DD-r²SCANH with spin-orbit coupling run on Br6LaNaSr (space group P3) finished: offset of the lowest direct gap above the band gap computed with DD-r²SCANH = 0.00 eV
r²SCAN run on Be2P2Zn (space group R3m) finished: formation enthalpy = -0.28 eV/atom
r²SCAN+rVV10 with independent particles and HSE06's gap, where absorption reaches 1 per μm run on ordered GaSe0.25S0.75 (space group P3m1) (remark: by direct transitions alone, 0.44 eV above the indirect gap) finished: photon energy at α = 1 × 10⁴ cm⁻¹ = 2.66 eV
at 0 K, r²SCAN run on B2O12W3 (space group P31m) finished: max. clamped EO coefficient r_ij = 18.91 pm/V, maximum clamped electro-optic figure of merit n³r = 126.6 pm/V, highest ratio of constant-strain n³r to relative permittivity along the field = 16.21 pm/V